DFT results

formula & system & theory & remark & result \\
\hline
(2×1) reconstruction of clean Si(001) & band of the symmetric Ge-H stretch of GeH3 bonded to Si (one mode per cell) at the reacting site after the step GeH4(g) → GeH3* + H* (at the two atoms of one dimer (bare Si and bare Si)), cell area 2.4 nm² & r2SCAN+rVV10 & the product may have lower forms & mean length of the stretching bonds 1.530 Å; Cartesian force constant between the bond's two atoms (along the bond) 15.7 eV/Å² \\
α-cristobalite SiO2(101) with 4.9 single silanols per nm² & band of the O-C stretch of CH3 bonded to O (mixed with the skeletal bend at Hf bonded to five O; the 3rd highest in wavenumber of 3 such; one mode per cell) at the reacting site after the step O-H* + Hf(OMe)4 → O-Hf(OMe)3* + MeOH, 1.6 nm² cell & r2SCAN+rVV10 & the product may have lower forms & mean length of the stretching bonds 1.424 Å; Cartesian force constant between the bond's two atoms (along the bond) 20.5 eV/Å²; share of the named motion in the band 58 % \\
OH-terminated α-Al$_2$O$_3$(0001) with 15.3 bridging OH nm⁻² & band of the O-H stretch of hydrogen-bonded OH bonded to two Al and Hf (2 modes per cell) at the reacting site after the step O-H* + HfCl4 → O-HfCl3* + HCl, cell area 1.4 nm² & DFT (PBEsol) & the product may have lower forms & mean length of the stretching bonds 1.003 Å \\
hydroxylated (0001) surface of wurtzite ZnO with 5.6 bridging OH groups per nm² & band of the O-H stretch of OH bonded to three Zn (one mode per cell) at the reacting site after the step O-H* + SiMe3(NMe2) → O-SiMe3* + HNMe2, cell area 1.1 nm² & r2SCAN+rVV10 & the slab has an unscreened polarization field; the product may have lower forms & mean length of the stretching bonds 0.961 Å; Cartesian force constant between the bond's two atoms (along the bond) 50.0 eV/Å² \\
OH/H-terminated Ge(100)-(2×1) (one of each per dimer, all OH on the same side of the dimer row) & band of the symmetric Mo-O stretch of O bonded to Mo (one mode per cell) at the reacting site after the step O-H* + MoO2Cl2 → O-MoO2Cl* + HCl, cell area 1.3 nm² & DFT (PBEsol) & the product may have lower forms & mean length of the stretching bonds 1.696 Å \\
hydroxylated monoclinic HfO2(-111), with 2.3 terminal OH and 2.3 bridging OH per nm² & band of the C-N stretch of NH bonded to C and Hf (mixed with the bend of CH bonded to two C; one mode per cell) at the reacting site after the step OH* + aniline → NHPh* + H2O, 1.3 nm² cell & r2SCAN+rVV10 & the product may have lower forms & mean length of the stretching bonds 1.394 Å; Cartesian force constant between the bond's two atoms (along the bond) 25.1 eV/Å²; share of the named motion in the band 44 % \\
β-Si$_3$N$_4$(0001) functionalized with NH$_2$ at 6.0/nm² and NH at 6.0/nm² & band of the antisymmetric N-H stretch of weakly hydrogen-bonded NH2 bonded to Si (5 modes per cell) at the reacting site before the step N-H* + Hf(NMe2)4 → N-Hf(NMe2)3* + HNMe2, cell area 1.5 nm² & DFT (PBEsol) & - & mean length of the stretching bonds 1.023 Å \\
clean AlN(10-10) & band of the N-H stretch of NH bonded to Al and N (one mode per cell) at the reacting site after the step N2H4(g) → N2H3* + H* (at two bonded surface atoms (bare Al and bare N)), cell area 1.2 nm² & rev-vdW-DF2 & the product may have lower forms & mean length of the stretching bonds 1.023 Å \\